First-principles data

[r2SCAN meta-GGA] tetragonal RhPt4 (I4/m, No. 87): electrons per atom (filled shells, Rh 4d) = 8.2, band centre from the Fermi level (filled shells, Rh 4d) = -2.74 eV, electrons per atom (filled shells, Pt 5d) = 8.9, band centre from the Fermi level (filled shells, Pt 5d) = -3.51 eV
[r²SCAN+rVV10] C6H14Cl2N8Sn (P21/c): electrons per atom (filled shells, Sn 5s) = 1.1, band centre from the valence band top (filled shells, Sn 5s) = -6.42 eV, electrons per atom (filled shells, Sn 5p) = 1.4, band centre from the valence band top (filled shells, Sn 5p) = -3.52 eV, electrons per atom (filled shells, C 2p) = 2.9, band centre from the valence band top (filled shells, C 2p) = -4.46 eV
[r2SCAN meta-GGA] Ca10AlTi8TaSi10O50 (P-1): electrons per atom (filled shells, Al 3p) = 0.7, band centre from the valence band top (filled shells, Al 3p) = -3.96 eV, electrons per atom (filled shells, Ti 3d) = 1.9, band centre from the valence band top (filled shells, Ti 3d) = -3.20 eV, electrons per atom (filled shells, Ta 5d) = 2.3, band centre from the valence band top (filled shells, Ta 5d) = -3.87 eV
[r2SCAN meta-GGA] hexagonal ScZrCSe (P-6m2, No. 187): electrons per atom (filled shells, Sc 3d) = 1.8, band centre from the Fermi level (filled shells, Sc 3d) = -2.76 eV, electrons per atom (filled shells, Zr 4d) = 2.9, electrons per atom (filled shells, C 2p) = 3.4, band centre from the Fermi level (filled shells, C 2p) = -2.79 eV, electrons per atom (filled shells, Se 4p) = 4.7